DFT results

Crystal, Space group, Case, Method, Remark, Result, expt.
KBaP, No. 216, ε_biax = -1.2% in the (110) plane, rSCAN, -, conduction-band effective mass 0.27 m0, -
ZnMn2CrO6, R3, -, GGA-PBEsol, -, maximum atom-resolved spin moment 3.118 μB, -
Ga4AlAs5, No. 82, ε_biax = +1.5% in the (001) plane, LDA, -, cell volume per atom 23 Å³ per atom, -
RbMgCrCl6, No. 149, -, r²SCAN, doubtful: two programs disagree under PBEsol, hole effective mass (harmonic mean over directions) 6.268 m0, -
Ca8Ni3Pt, No. 6, -, GGA-PBEsol, -, ΔE_f -0.2 eV per atom, -
Sc2CoSnGe, No. 12, -, SevenNet-l3i5 (machine-learned potential), -, cell volume per atom 19 Å³ per atom, -
CsCl-type VRu, -, at a pressure of 8 GPa, HSE, -, computed band gap E_g 0.0 eV, "VRu (CsCl type, Pm-3m) at ambient pressure: band gap 0 eV (a metal, no gap)"
Hf2SSe3, No. 6, -, rev-vdW-DF2, -, ΔE_f -1.4 eV per atom, -